Calculated properties

Calculations on Ga12Al9Ge2P19 (space group P1) (middle pair) with r2SCAN yield a shortest distance between the two Ge atoms of 5.474 Å.